PBEsol predicts that perovskite lanthanum scandate (+1.5% [001] uniaxial strain) has a longest distance from La to its first shell of neighbours of 2.883 Å and a mean transverse strain of -0.485 %.
PBEsol gives La4Mn3FeSi4 (Pmm2, #25) (under biaxial strain of +1.5% in the (001) plane) a longest distance from La to its first shell of neighbours of 3.318 Å and a strain normal to the (001) plane of -2.433 %.
PBEsol predicts that LaNiZn2 (Cmmm, #65) (+2.4% [010] uniaxial strain) has a longest distance from La to its first shell of neighbours of 3.437 Å and a mean transverse strain of -0.968 %.
r²SCAN gives LaCuSTe (P21/c, #14) (under biaxial strain of +1.5% in the (010) plane) a longest distance from La to its first shell of neighbours of 3.711 Å and a strain normal to the (010) plane of -0.946 %.
PBEsol gives Ba2LaCu3O7 (Pmmm) (+1% uniaxial strain along [001]) a longest distance from La to its first shell of neighbours of 2.501 Å.
LDA gives alpha-lanthanum sulfide a longest distance from La to its first shell of neighbours of 3.074 Å.
r²SCAN predicts that La4Y2O9 (C2/m, #12) (under biaxial strain of -0.75% in the (100) plane) has a longest distance from La to its first shell of neighbours of 2.884 Å and a strain normal to the (100) plane of 0.863 %.
PBEsol gives La2BiSb3 (Aem2) a longest distance from La to its first shell of neighbours of 3.509 Å.
PBEsol gives La4B2N5 (C2/m, #12) (+1.6% [100] uniaxial strain) a longest distance from La to its first shell of neighbours of 3.006 Å and a mean transverse strain of -0.429 %.
r²SCAN predicts that Ba2LaNbO6 (C2/m, #12) (under biaxial strain of -2.4% in the (010) plane) has a longest distance from La to its first shell of neighbours of 2.384 Å and a strain normal to the (010) plane of 2.177 %.
LDA predicts that LaCo5 (Cccm) (-3.6% uniaxial strain along [010]) has a longest distance from La to its first shell of neighbours of 3.158 Å and a mean transverse strain of 1.411 %.
PBEsol predicts that La2TiO5 (Pnma, #62) (under biaxial strain of +1% in the (001) plane) has a longest distance from La to its first shell of neighbours of 2.546 Å and a strain normal to the (001) plane of -1.284 %.
PBE predicts that LaMnCo (Imma) (+3% biaxial strain in the (001) plane) has a longest distance from La to its first shell of neighbours of 3.398 Å and a strain normal to the (001) plane of -3.353 %.
PBE predicts that La3NbO7 (Cmcm, #63) (-3% [100] uniaxial strain) has a longest distance from La to its first shell of neighbours of 2.737 Å and a mean transverse strain of 1.169 %.
PBE gives LaYNb2O8 (C2, #5) (-1% [010] uniaxial strain) a longest distance from La to its first shell of neighbours of 2.511 Å and a mean transverse strain of 0.174 %.
PBEsol gives Ba2LaSbO6 (C2/m, #12) (at p = 3 GPa) a longest distance from La to its first shell of neighbours of 2.329 Å and a change in volume of -2.210 %.